DFT results

a film of amorphous Hf$_{0.8}$Sc$_{0.2}$O$_{1.38}$N$_{0.35}$ on gallium nitride was studied in dielectric-dependent PBE0 (remark: a learned potential made the glass), where its computed E$_{g}$,ins equals 4.630 eV.
a film of amorphous Sc$_{0.7}$Zr$_{0.3}$O$_{1.65}$ on 4H-SiC was studied in dielectric-dependent PBE0 (remark: a learned potential made the glass), where its computed E$_{g}$,ins equals 5.825 eV.
Within dielectric-dependent PBE0, a film of amorphous holmium oxide on molybdenum disulfide monolayer (remark: a learned potential made the glass; this method failed its lab check; 4f levels left out) is found to have a computed E$_{g}$,ins of 5.244 eV.
Within dielectric-dependent PBE0, a film of amorphous Al$_{0.6}$Hf$_{0.4}$O$_{1.7}$ on gallium nitride (remark: a learned potential made the glass) is found to have a computed E$_{g}$,ins of 6.812 eV.
a film of amorphous AlLaO$_{3}$ on 4H-SiC was studied in dielectric-dependent PBE0 (remark: a learned potential made the glass), where its computed E$_{g}$,ins equals 6.146 eV.
Within dielectric-dependent PBE0, amorphous Ta0.6Nb0.4O2.5 on Si3Ge (remark: a learned potential made the glass; this method failed its lab check) is found to have a computed E$_{g}$,ins of 5.430 eV.
Within dielectric-dependent PBE0, a film of amorphous Si$_{0.9}$B$_{0.1}$O$_{1.19}$N$_{0.51}$ on 4H-SiC (remark: a learned potential made the glass) is found to have a computed E$_{g}$,ins of 7.217 eV.
a film of amorphous Si$_{0.8}$In$_{0.2}$O$_{1.16}$N$_{0.5}$ on 4H-SiC was studied in dielectric-dependent PBE0 (remark: a learned potential made the glass), where its computed E$_{g}$,ins equals 5.258 eV.
Within dielectric-dependent PBE0, a film of amorphous MgN$_{0.18}$O$_{0.73}$ on 4H-SiC (remark: a learned potential made the glass) is found to have a computed E$_{g}$,ins of 3.819 eV.
Within dielectric-dependent PBE0, a film of amorphous Mg$_{0.5}$Si$_{0.5}$O$_{1.09}$N$_{0.27}$ on gallium nitride (remark: a learned potential made the glass) is found to have a computed E$_{g}$,ins of 6.350 eV.
Within dielectric-dependent PBE0, a film of amorphous Ge$_{0.1}$Si$_{0.9}$O$_{2}$ on 4H-SiC (remark: a learned potential made the glass) is found to have a computed E$_{g}$,ins of 9.244 eV.
a film of amorphous Ge$_{0.9}$Ta$_{0.1}$O$_{2.05}$ on gallium nitride was studied in dielectric-dependent PBE0 (remark: a learned potential made the glass), where its computed E$_{g}$,ins equals 6.635 eV.
a film of amorphous Al$_{0.6}$Zn$_{0.4}$O$_{1.3}$ on 4H-SiC was studied in dielectric-dependent PBE0 (remark: a learned potential made the glass), where its computed E$_{g}$,ins equals 5.665 eV.
amorphous Si0.8Al0.2O0.42N0.99 on GaN was studied in dielectric-dependent PBE0 (remark: a learned potential made the glass), where its computed E$_{g}$,ins equals 5.499 eV.
Within dielectric-dependent PBE0, amorphous Hf0.8Al0.2O1.9 on 3C-SiC (remark: a learned potential made the glass; this method failed its lab check) is found to have a computed E$_{g}$,ins of 6.390 eV.
a film of amorphous Hf$_{0.4}$Ti$_{0.6}$O$_{2}$ on 4H-SiC was studied in dielectric-dependent PBE0 (remark: a learned potential made the glass), where its computed E$_{g}$,ins equals 4.914 eV.